With r²SCAN+rVV10, we obtain for the reaction Ti-O + H2 → Ti-H + H-O of one molecule with one Ti-O bond in TiO<sub>2</sub> (amorphous) (molecule still intact beside one typical 1.92 Å bond, original first shell of the target Ti: 6 O, of the leaving O: 3 Ti at 97° and 155° to the bond) (remark: a learned potential made the glass; other bonds change too) a Bader charge of the attacked Ti of 2.30 e, a Bader charge of the leaving O of -1.18 e, a Bader charge of the molecule's attacking H of 0.06 e and a Bader charge of the transferred H of -0.06 e.
With ωB97X-D3(BJ), we obtain for gaseous AsOI2 (name: diiodooxoarsenic) a harmonic wavenumber (mode 1 of 6 in ascending order) of 68 cm-1, a harmonic wavenumber (mode 2 of 6 in ascending order) of 164 cm-1, a harmonic wavenumber (mode 3 of 6 in ascending order) of 173 cm-1, a harmonic wavenumber (mode 4 of 6 in ascending order) of 233 cm-1, a harmonic wavenumber (mode 5 of 6 in ascending order) of 284 cm-1 and a harmonic wavenumber (mode 6 of 6 in ascending order) of 946 cm-1.